DFT results

Formula & Space group & Functional & Energy of formation [eV per atom] \\
\hline
TiGaSi & Cmcm & DFT-r2SCAN & -0.51 \\
CaLa2GeO6 & R-3 & DFT-r2SCAN & -3.11 \\
C1 Sc2 Y1 Zn1 & P4/mmm & DFT-r2SCAN & -0.46 \\
Rb3NdV2O8 & P-3m1 & DFT-r2SCAN & -2.75 \\
SrNi2Ge2 & P4/nmm & DFT-r2SCAN & -0.48 \\
Co1 Ir2 Se6 & Pnnm & DFT-r2SCAN & -0.31 \\
K1 N2 P1 & I-42d & DFT-r2SCAN & -0.71 \\
t-LaNbO4 & - & DFT-r2SCAN & -3.42 \\
Cl9 Cs3 Li2 Pu1 & P-3m1 & r²SCAN+rVV10 & -2.28 \\
B2 K2 O6 Pb1 & R-3m & DFT-r2SCAN & -2.03 \\
Mn1 Rh1 Zn6 & Fm-3m & DFT-r2SCAN & -0.22 \\
B1 Be5 Ni6 & Cmmm & DFT-r2SCAN & -0.40 \\